Computed values

SiH3OC(CH3)(CHC(CH3)(O))* → acac* + SiH3* on the Ru/Si-terminated (110) surface of CsCl-type RuSi, acac: acetylacetonate
functional: optB88-vdW//rev-vdW-DF2
remark: the same calculation in rev-vdW-DF2 missed its lab check; it probably has a faster way to split
apparent activation barrier, referenced to the gas-phase reactant: -1.17 eV

interstitial H in a non-crystalline In-Ga-Zn mixed oxide (In:Ga:Zn = 10:1:1 by moles of metal), 177-atom sample no. 4, Fermi level at the conduction band minimum, against ½H2
functional: HSE06 (relaxed in HSE06)
remark: a learned potential made the glass; not checked against measurements
ΔE_f of the most stable configuration among the sites, q = +1: -1.49 eV
E_form at the most stable site (q = -1, hydride only for q = -1): 0.65 eV
formation energy of a hydroxyl with two nearby trapped electrons at the most stable site in charge state -1: 0.21 eV

amorphous InGaZnO4, O atom (neighbours Ga at 1.88 Å (which has 5 O), Zn at 1.92 Å (4 O), Zn at 1.95 Å (4 O); 3.46 Å from the defect) at an O vacancy (charge +1; the missing O was bonded to 1 Ga and 2 Zn; nearest metals Zn at 1.8 Å, Zn at 2.6 Å, Ga at 3.5 Å, Zn at 3.6 Å and Zn at 3.6 Å)
functional: r2SCAN meta-GGA
remark: a learned potential made the glass; it may ionize in a larger cell; this form is never the stable one in HSE06
l = 0 component of the spin population in the atom's PAW augmentation sphere: 0.008 electrons
α minus β p-electron population in the atom's PAW sphere: 0.070 electrons

zinc-blende GeSi (space group F-43m), Sn on Si's site, ordered model, neutral
functional: DFT (PBEsol)
Sn self-force constant (same in all directions): 11.5 eV/Å²